First-principles data

Compound	Symmetry	Functional	Result
PoGa2S4	I4/m, No. 87	DFT-PBEsol	second-order elastic constant C13 8.90 GPa; second-order elastic constant C33 93.85 GPa; second-order elastic constant C44 15.71 GPa; Poisson's ratio (Hill) 0.132; longitudinal sound speed in the polycrystalline material 3.152 km s⁻¹; v_t (polycrystal) 2.052 km s⁻¹
CdGaAsS	R3m	DFT-r2SCAN	second-order elastic constant C13 39.07 GPa; second-order elastic constant C33 134.3 GPa; second-order elastic constant C44 25.78 GPa; Poisson's ratio (Hill) 0.298; longitudinal sound speed in the polycrystalline material 4.636 km s⁻¹; v_t (polycrystal) 2.488 km s⁻¹
CuZnBaSi	R3m, No. 160	DFT-PBEsol	second-order elastic constant C13 29.22 GPa; second-order elastic constant C33 79.14 GPa; second-order elastic constant C44 20.42 GPa; direction-averaged ω_p 4.342 eV; basal-plane Drude plasma energy ħω_p 4.921 eV; c-axis Drude plasma frequency 2.853 eV
Zn5STe4	I-4m2	DFT-PBEsol	second-order elastic constant C13 43.37 GPa; second-order elastic constant C33 74.16 GPa; second-order elastic constant C44 33.45 GPa; Poisson's ratio (Hill) 0.299; longitudinal sound speed in the polycrystalline material 3.985 km s⁻¹; v_t (polycrystal) 2.134 km s⁻¹